Compound & Space group & Case & Functional & Remark & Result & expt. \\
\hline
Zn$_{4}$S$_{3}$Se & #156 & - & DFT-PBEsol & - & lattice parameter along the a axis 3.835 Å; length of lattice vector c 12.57 Å & - \\
L1₁-ordered PtCu(10$\bar{1}$0) surface & - & thickness t = 3.9 Å & BLYP & doubtful: it includes the strain energy of another functional's geometry & surface energy 1.4 J/m^2 & - \\
NaLiAl$_{2}$Se$_{4}$ & #20 & - & DFT-PBEsol & - & lattice parameter along the a axis 9.136 Å; lattice constant b 9.609 Å; length of lattice vector c 9.165 Å; mass density 3.300 g/cc; average nearest-neighbor distance ⟨d$_{NN}$⟩ 2.452 Å; minimum distance between any two atoms 2.362 Å & - \\
In5GaN6 & P3m1 & neutral N vacancy (site 1 of 6), 36-atom cell & DFT-PBE & - & mean outward displacement of first-shell atoms from the defect site -0.036 Å; maximum change in position of a host atom 0.179 Å & - \\
MoSeTe & #6 & - & optB88-vdW & doubtful: it includes the strain energy of another functional's geometry & ΔH$_{f}$ -0.3 eV/atom & - \\
Sn$_{2}$GeSi(11$\bar{2}$0) surface & #160 & 6.4-Å-thick slab passivated with hydrogen & DFT-PBEsol & - & EA 3.5 eV & - \\
CuPt-ordered InGaAs$_{2}$(11$\bar{2}$0) surface & #160 & thickness t = 8.4 Å & HSEsol & - & calculated VBM–CBM gap 1.5 eV & Ga0.5In0.5As (alloy): band gap 0.8 eV (polycrystal, 100 K, direct, n = 5e16 to 2.5e18 cm-3, photoconductivity) \\
Si6Ge5Sn & P3m1 & Al substituting for Si (site 3 of 6), 16.7% Al & DFT (LDA) & - & density of states within about 0.4 eV of the Fermi energy 0.148 states/eV per atom & - \\
GeSi$_{11}$ & #115 & neutral missing Ge atom ($\mathrm{v_{Ge}}$), in the silicon-rich limit, using a cell of 48 atoms & DFT (r2SCAN) & doubtful: it includes the strain energy of another functional's geometry & formation enthalpy 4.2 eV & - \\
Li$_{2}$ZrMoO$_{6}$ & #146 & neutral Mo-on-Zr antisite ($\mathrm{Mo_{Zr}}$), 40-site supercell & DFT-PBE & doubtful & largest atomic spin magnetic moment 0.372 μB & - \\
CsLi$_{2}$Cl$_{3}$(110) surface & #63 & thickness t = 21.9 Å & MS2 & - & VBM depth below vacuum 7.2 eV & - \\
Pd$_{2}$SbHg & #225 & neutral Pd-on-Hg antisite ($\mathrm{Pd_{Hg}}$), 32-site supercell & DFT (LDA) & doubtful & density of states within about 0.4 eV of the Fermi energy 0.372 states/eV per atom & - \\